crystal, space group, theory, states at the Fermi level [per eV per atom]
CaLaGe₃, "Cmcm, no. 63", DFT (r2SCAN), 0.37
Y₂MgIr₂, "Immm, no. 71", DFT (r2SCAN), 0.46